DFT results

r2SCAN+rVV10 gives tetragonal ordered HgTe0.5Se0.25S0.25 [I-42m] a formation energy of -0.17 eV/atom.
r2SCAN+rVV10 predicts that monoclinic Ag2HgGeTe2Se2 [C2] has a formation energy of -0.15 eV/atom.